At the r²SCAN+D3 level, CdI2-type titanium(IV) telluride shows a density of 6.20 g/cm³ and a states at Fermi level of 0.42 per eV per atom. Experiment gives it a density of 6.26 g/cm³ (CdI2 type, X-ray diffraction).

At the r2SCAN meta-GGA level, Cu3AuB4Se8 (P-4) shows a density of 6.32 g/cm³, an energy above competing phases of 100 meV/atom and a cohesive energy of 3.87 eV/atom.

At the r2SCAN meta-GGA level, LiIn4F5 (I4/m) shows a density of 5.58 g/cm³, an energy above competing phases of 81 meV/atom and a cohesive energy of 3.62 eV/atom.

According to r2SCAN meta-GGA, gamma-gallium monoselenide has a density of 4.80 g/cm³, an energy above competing phases of -95 meV/atom and a cohesive energy of 3.38 eV/atom. In experiments on GaSe (hexagonal, layered), the density is 5.03 g/cm³.

At the r2SCAN meta-GGA level, Fe3Se2S4 (P21/c) shows a density of 5.78 g/cm³, an energy above competing phases of 28 meV/atom and a cohesive energy of 3.85 eV/atom.

According to r²SCAN+rVV10, CsHg2Cl5 (P31m) has a density of 4.85 g/cm³, an energy above competing phases of 70 meV/atom and a cohesive energy of 2.29 eV/atom.

According to r²SCAN+rVV10, Tl2SeO3 (C2) has a density of 7.44 g/cm³ and a cohesive energy of 3.58 eV/atom.

At the r2SCAN meta-GGA level, LiLa2SbO6 (P21/c) shows a density of 6.48 g/cm³, an energy above competing phases of -11 meV/atom and a cohesive energy of 5.77 eV/atom.

According to r²SCAN+rVV10, beta-cadmium(II) oxalate has a density of 4.16 g/cm³, an energy above competing phases of 88 meV/atom and a cohesive energy of 5.33 eV/atom.

According to DFT (PBEsol), Zr2NH (P3m1) has a density of 6.68 g/cm³ and a states at Fermi level of 0.21 per eV per atom.

According to r²SCAN+rVV10, rubidium hexaiodoplatinate(IV) (Fm-3m) has a density of 5.36 g/cm³, an energy above competing phases of -56 meV/atom and a cohesive energy of 2.74 eV/atom.

At the r2SCAN meta-GGA level, Sr3GeS4 (R3m) shows a density of 3.58 g/cm³, an energy above competing phases of 30 meV/atom and a cohesive energy of 4.55 eV/atom.

According to r2SCAN meta-GGA, Sr2W2O3N3 (R-3m) has a density of 8.36 g/cm³, an energy above competing phases of -39 meV/atom, a cohesive energy of 6.19 eV/atom and a states at Fermi level of 0.14 per eV per atom.

At the r2SCAN meta-GGA level, La3Zn (Cmcm) shows a density of 6.37 g/cm³, an energy above competing phases of 25 meV/atom, a cohesive energy of 3.47 eV/atom and a states at Fermi level of 1.02 per eV per atom.

According to DFT (PBEsol), Pd3Si (I4/mcm) has a density of 10.31 g/cm³ and a states at Fermi level of 0.17 per eV per atom. Experiment gives Pd3Si (Pnma) a density of 10.118 g/cm³ (X-ray).

At the DFT (PBEsol) level, RbWN2 (Fd-3m) shows a density of 6.06 g/cm³ and a states at Fermi level of 0.43 per eV per atom.